| formula | case | theory | remark | O K-edge XANES peak height (absolute cross section, peak 1 of 4) [Mb] | peak absorption cross section at the oxygen K edge (2nd peak out of 4) [Mb] | absolute height of the 3rd of 4 oxygen K-edge absorption peaks [Mb] | absolute height of the 4th of 4 oxygen K-edge XAS peaks [Mb] |
|---|---|---|---|---|---|---|---|
| amorphous multicomponent oxide with In, Ga and Zn cations in a mole ratio of 10:1:1 | O atom (neighbours Zn at 1.96 Å (which has 4 O), In at 2.15 Å (5 O), In at 2.27 Å (6 O), In at 2.33 Å (6 O); 2.14 Å from the defect) at an O vacancy (charge +2; the missing O was bonded to 2 In and 2 Zn; nearest metals Zn at 2.2 Å, In at 2.3 Å, In at 2.5 Å, Zn at 2.5 Å and In at 3.4 Å), 1 eV line broadening, absolute energy scale set by the measured peak of ZnO | r2SCAN with a full core hole | not checked against measurements; a learned potential made the glass | 0.82 | 0.73 | 0.76 | 0.72 |